Computed values

With LDA (VWN), we obtain for monoclinic Zn2Ru3Si (P2/m, no. 10) a density of electronic states g(E) within roughly 0.4 eV on either side of the Fermi level of 0.934 states/eV per atom.

Calculations on monoclinic AlCdSbO (Cm, no. 8) with PBEsol yield a density of electronic states g(E) within roughly 0.4 eV on either side of the Fermi level of 0.178 states/eV per atom and a Γ-point frequency of the computational cell's topmost phonon branch of 693.3 1/cm.

With PBEsol, we obtain for V2MoP3 (R32) a density of electronic states g(E) within roughly 0.4 eV on either side of the Fermi level of 0.488 states/eV per atom, a polycrystalline shear modulus in the Voigt-Reuss-Hill approximation of 132.3 GPa, a VRH Young's modulus of 326.6 GPa, a Γ-point frequency of the computational cell's topmost phonon branch of 418.9 1/cm, an alloy formation enthalpy from the P-6m2 parent compounds MoP and VP of -11.31 meV/atom and a Poisson's ratio (Voigt–Reuss–Hill average) of 0.234.

With PBEsol+SOC, we obtain for monoclinic MnScLi2Se4 (P2/m, no. 10) a density of electronic states g(E) within roughly 0.4 eV on either side of the Fermi level of 0.238 states/eV per atom, a largest local magnetic moment (spin contribution) of 3.789 Bohr magnetons and a maximum on-site orbital magnetic moment (absolute value) of 0.027 Bohr magnetons.

Calculations on orthorhombic AgBaSO (Pmmm, no. 47) with r2SCAN yield a density of electronic states g(E) within roughly 0.4 eV on either side of the Fermi level of 0.347 states/eV per atom and a Γ-point frequency of the computational cell's topmost phonon branch of 389.0 1/cm.

With GAM, we obtain for monoclinic NiSr2BaS3O (C2/c, no. 15) a density of electronic states g(E) within roughly 0.4 eV on either side of the Fermi level of 0.489 states/eV per atom, a spin polarisation of the electronic states near the Fermi level of -75.50 % and a largest local magnetic moment (spin contribution) of 1.029 Bohr magnetons.

With r2SCAN+rVV10, we obtain for ScHf2Zr2 (C2/m) a density of electronic states g(E) within roughly 0.4 eV on either side of the Fermi level of 1.332 states/eV per atom and an alloy formation enthalpy from the I4/m parent compounds ScZr4 and ScHf4 of 0.755 meV/atom.

Calculations on orthorhombic ZnSrBa2 (Cmm2, no. 35) with HISS+SOC yield a density of electronic states g(E) within roughly 0.4 eV on either side of the Fermi level of 1.005 states/eV per atom.